DFT results

Within DFT-HSE06, neutral antisite tungsten on the molybdenum sublattice (W_Mo) (site 4 of 4) in W5Mo7 (space group P2/m, monoclinic) (24-atom cell) is found to have an average DOS within approximately ±0.4 eV of the Fermi level of 0.404 states/eV per atom. Within DFT (LDA), chlorine substituting for carbon (Cl_C) (next to 6 Zr) in Zr5TiC6 (space group P-1, triclinic) (1 in 18) is found to have an average DOS within approximately ±0.4 eV of the Fermi level of 0.200 states/eV per atom. Within DFT-PBEsol, CrNi3 (space group P4/mmm, tetragonal) is found to have an average DOS within approximately ±0.4 eV of the Fermi level of 1.458 states/eV per atom. Within MS-PBEl, Ti4Mo2CoNi (space group I4/mmm, tetragonal) is found to have an average DOS within approximately ±0.4 eV of the Fermi level of 0.914 states/eV per atom and an energy relative to the composition-weighted average of Ti2MoNi and Ti2MoCo in their P4/mmm forms of 22.30 meV/atom. Within HSE03, titanium substituting for hafnium (Ti_Hf) in Hf2Ta3Nb3C8 (space group C2/m, monoclinic) (1 in 4) is found to have an average DOS within approximately ±0.4 eV of the Fermi level of 0.276 states/eV per atom. Ti6TaIn5 (space group Cmmm, orthorhombic) was studied in DFT-PBEsol, where its average DOS within approximately ±0.4 eV of the Fermi level equals 0.911 states/eV per atom, its G_VRH equals 39.02 GPa, its Young's modulus (Voigt–Reuss–Hill average) equals 105.1 GPa and its Poisson's ratio from the Hill-averaged bulk and shear moduli equals 0.347. Zirconium substituting for tantalum (Zr_Ta) in TaNbW2 (space group F-43m, cubic) (25% Zr) was studied in DFT-HSE06, where its average DOS within approximately ±0.4 eV of the Fermi level equals 0.700 states/eV per atom. Silicon substituting for aluminum (Si_Al) in Ti3ZnAl (space group C2/c, monoclinic) (1 in 6) was studied in DFT-r2SCAN, where its average DOS within approximately ±0.4 eV of the Fermi level equals 0.907 states/eV per atom.